First-principles data

crystal, symmetry, functional, phonon free energy at 50 K [meV per atom], phonon free energy at 100 K [meV per atom], phonon free energy at 200 K [meV per atom], phonon free energy at 298 K [meV per atom], phonon free energy at 600 K [meV per atom], phonon free energy at 1000 K [meV per atom]
Ba₂NiN₂, I4/mmm, r²SCAN, 41, 37, 17, -12, -142, -373
Mg₂FeNbO₆, R3, r²SCAN+U, 71, 70, 64, 51, -25, -181
Ca₅As₄, Cmce, r²SCAN+rVV10, 28, 24, 5, -26, -164, -406
K6Pb2O5, P-1, r²SCAN, 35, 31, 11, -19, -153, -389
Ga₃O₃(PO₄), R3m, r²SCAN, 84, 83, 75, 61, -14, -167
InRuO₄, P2/c, r²SCAN, 69, 67, 59, 44, -38, -202
LiI, P63mc, r²SCAN+rVV10, 29, 22, -5, -41, -196, -461
double perovskite Sr₂HoSbO₆, -, r²SCAN, 57, 55, 44, 24, -75, -263
MnP₂O₆ (manganese(II) metaphosphate), C2/c, r²SCAN+U, 96, 95, 87, 74, 2, -144
RbNH₂SO₃, Pbca, r²SCAN, 145, 142, 131, 113, 33, -118
Ba₂YFeO₅, P2₁/c, r²SCAN+U, 50, 47, 32, 9, -102, -306
α-cobalt metavanadate, -, r²SCAN+U, 75, 73, 65, 50, -31, -192
LiBiF6, R-3, r²SCAN, 51, 48, 34, 11, -97, -298
Sr₂AgF₈, Immm, r²SCAN, 43, 41, 26, 2, -113, -324
In₂SnO₅, Pnma, r²SCAN, 62, 60, 49, 30, -63, -244
Sr₃B₂S₆, C2/c, r²SCAN, 50, 47, 31, 6, -111, -322